Calculated properties

Calculations on the reaction Rh(hfac)(CO)2* → Rh(CO)2* + hfac* on Rh(111) precovered with 7.6 O per nm² (1.57 nm² cell, hfac: hexafluoroacetylacetonate) with r2SCAN+rVV10//rev-vdW-DF2 (remark: the same calculation in rev-vdW-DF2 missed its lab check on clean surfaces' barriers; the layer rearranges into a higher form than its reference, and a lower one may exist; the layer has a lower arrangement that the search missed; the barrier may be too high, as the path starts above the reactants' lowest state; the search may have missed a lower arrangement of the layer; the slab's lower magnetic state isn't used) yield a transition-state energy relative to the adsorbed reactant of 2.52 eV. With r2SCAN+rVV10//rev-vdW-DF2, we obtain for the reaction Ir(acac)(CO)2* → Ir(acac)(CO)* + CO* on Ir(111) precovered with 5.6 CO per nm² (1.61 nm² cell, acac: acetylacetonate) (remark: the same calculation in rev-vdW-DF2 missed its lab check on clean surfaces' barriers) a transition-state energy relative to the adsorbed reactant of 0.64 eV, a transition-state energy relative to the gas-phase reactant of -2.03 eV and a transition-state energy relative to that on the clean surface, both referenced to the gas phase of 1.18 eV. With r2SCAN+rVV10//rev-vdW-DF2, we obtain for H abstraction from HCHO* forming HCO* and H* on Mo(110) functionalized with 2.3 acac per nm² (1.75 nm² cell, acac: acetylacetonate) (remark: the same calculation in rev-vdW-DF2 missed its lab check on clean surfaces' barriers; the layer has a lower arrangement that the search missed) a transition-state energy relative to the adsorbed reactant of 0.54 eV. Calculations on Ni adatom formation via Ni(CH$_3$C(O)CHC(CH$_2$)O)* → Ni* + CH$_3$C(O)CHC(CH$_2$)O* on the Al-terminated (100) face of NiAl with RPBE//rev-vdW-DF2 yield a transition-state energy relative to the adsorbed reactant of 0.85 eV. With optB88-vdW//rev-vdW-DF2, we obtain for H$_2$O(ads) → OH(ads) + H(ads) on Ru(0001) at a CO precoverage of 9.8 nm⁻² (1.02 nm² cell) (remark: the same calculation in rev-vdW-DF2 missed its lab check on clean surfaces' barriers) a transition-state energy relative to the adsorbed reactant of 1.40 eV, a reverse E$_a$ relative to isolated adsorbed products of 1.38 eV and a transition-state energy relative to that on the clean surface, both referenced to the gas phase of 0.09 eV. Calculations on Al(C$_2$H$_5$)$_3$I* → Al(C$_2$H$_5$)$_3$* + I*, Al/Cu-terminated θ-CuAl$_2$(101) with RPBE//rev-vdW-DF2 (remark: only an estimate, as no saddle converged) yield a transition-state energy relative to the adsorbed reactant of 0.11 eV. With RPBE//rev-vdW-DF2, we obtain for the reaction Ni(tmeda)* → Ni* + tmeda* on Ni/Si-terminated NiSi(010) (axes b < a < c) (tmeda: tetramethylethylenediamine) a transition-state energy relative to the adsorbed reactant of 0.43 eV. Calculations on the reaction AlClF$_2$* → AlF$_2$* + Cl* on Al-terminated D023-ZrAl$_3$(110) with rev-vdW-DF2 (remark: this method missed its lab check) yield a transition-state energy relative to the adsorbed reactant of 0.28 eV and a transition-state energy relative to the gas-phase reactant of -2.04 eV. Calculations on CH$_3$NH_ad → CH$_3$N_ad + H_ad on the (010) facet of ScSi terminated by both Sc and Si (axis lengths c < a < b) with RPBE//rev-vdW-DF2 yield a transition-state energy relative to the adsorbed reactant of 1.77 eV. With RPBE//rev-vdW-DF2, we obtain for the step NO* → N* + O* on HfSi(210) (Si termination, axes b < c < a) a transition-state energy relative to the adsorbed reactant of 0.48 eV. With optB88-vdW//rev-vdW-DF2, we obtain for the decomposition of chemisorbed or physisorbed CH$_3$CH$_2$CH$_2$CH$_3$ to surface-bound CH$_3$CH$_2$CH$_2$CH$_2$ and H on Co/Si-terminated CoSi$_2$(110) (remark: the same calculation in rev-vdW-DF2 missed its lab check) a transition-state energy relative to the adsorbed reactant of 1.06 eV and a transition-state energy relative to the gas-phase reactant of 0.52 eV. With rev-vdW-DF2, we obtain for the reaction Al(C2H5)* → Al* + C2H5* on Al-terminated Ni2Al3(10-11) (remark: this method missed its lab check; the barrier may be too low, as DFT didn't follow the whole path) a transition-state energy relative to the adsorbed reactant of 0.70 eV.